Q: What does PBEsol + dilute-defect thermodynamics with r2SCAN vibrations give for interstitial Al in Al2Lu (Fd-3m) (Al-Al dumbbell on Al's site, oriented about ⟨10-1⟩) (remark: not checked against measurements)?
A: The log10 ceq (per lattice site) at 400 °C, stoichiometric composition is -26.7, the base-10 logarithm of the equilibrium number of defects per lattice site at 400 °C in off-stoichiometric material with 0.2 at.% excess aluminum is -24.3 and the base-10 logarithm of the equilibrium number of defects per lattice site at 400 °C in off-stoichiometric material with 0.2 at.% excess lutetium is -29.2.

Q: What does PBEsol + dilute-defect thermodynamics with r2SCAN vibrations give for a vacant rhenium site (Vac(Re)) in tetragonal AlRe2 (I4/mmm) (remark: the same calculation in r2SCAN missed its lab check on diffusion in compounds)?
A: The log10 ceq (per lattice site) at 400 °C, stoichiometric composition is -19.5, the base-10 logarithm of the equilibrium number of defects per lattice site at 400 °C in off-stoichiometric material with 0.2 at.% excess aluminum is -17.0 and the base-10 logarithm of the equilibrium number of defects per lattice site at 400 °C in off-stoichiometric material with 0.2 at.% excess rhenium is -21.9.

Task: estimate the r2SCAN + dilute-defect thermodynamics with r2SCAN vibrations result for antisite gold on the aluminum sublattice (Au(Al)) in monoclinic AlAu (P2_1/m) (monoclinic cell with β = 92°, site of point symmetry m and multiplicity 2, lowest such form identified) (remark: not checked against measurements).
Answer: log10 ceq (per lattice site) at 400 °C, stoichiometric composition -7.7, base-10 logarithm of the equilibrium number of defects per lattice site at 400 °C in off-stoichiometric material with 0.2 at.% excess aluminum -11.3 and base-10 logarithm of the equilibrium number of defects per lattice site at 400 °C in off-stoichiometric material with 0.2 at.% excess gold -3.0

Task: estimate the r2SCAN + dilute-defect thermodynamics with r2SCAN vibrations result for a vacant yttrium site (Vac(Y)) in hexagonal YAl3 (P6_3/mmc) (remark: this method missed its lab check on diffusion in compounds).
Answer: log10 ceq (per lattice site) at 400 °C, stoichiometric composition -13.2, base-10 logarithm of the equilibrium number of defects per lattice site at 400 °C in off-stoichiometric material with 0.2 at.% excess aluminum -6.4 and base-10 logarithm of the equilibrium number of defects per lattice site at 400 °C in off-stoichiometric material with 0.2 at.% excess yttrium -25.9